DFT results

Formula & Case & Functional & Remark & Result \\
\hline
2×1-reconstructed silicon (100) surface with each dimer capped by one OH and one H, every OH at the same end along the row & reaction O-H* + SiCl4 → O-SiCl3* + HCl (first ligand exchange), periodic cell with a 1.18 nm² cross section & HSE06-D3(BJ)//r2SCAN+rVV10 & its k-points omit Γ, so the gap may be too wide & calculated pre-reaction bandgap of the thin slab with surface states included 1.99 eV; pre-reaction HOMO level of the slab relative to E_vac -5.25 eV; pre-reaction slab LUMO (vs. vacuum) -3.26 eV; calculated gap between the highest occupied and lowest unoccupied levels of the thin slab at the transition state (surface states included) 1.99 eV; calculated post-reaction bandgap of the thin slab with surface states included and any volatile product desorbed 2.00 eV; energy of the slab's highest occupied state with respect to vacuum after reaction and desorption of any gaseous byproduct -5.44 eV \\
amorphous SiO₂ with a surface concentration of 1.4 free –OH sites/nm² & etch step (*O)3Si(OH) + HF(g) + H2O(g) → (*O)3SiF + H2O(g) + H2O(g) (HF replacing OH, with H2O as the proton's relay), reaction site: Si, initial bonds to O: 1.62, 1.64, 1.64 and 1.66 Å, bond broken: 1.62 Å, cell area: 1.45 nm² & HSE06-D3(BJ)//r2SCAN+rVV10 & one patch of a glass that a learned potential made; one site of one small amorphous model; the surface is metastable, as it has a lower form & calculated pre-reaction bandgap of the thin slab with surface states 6.90 eV; E_HOMO (slab, before reaction, vs. vacuum) -8.95 eV; E_LUMO (slab, before reaction, vs. vacuum) -2.05 eV \\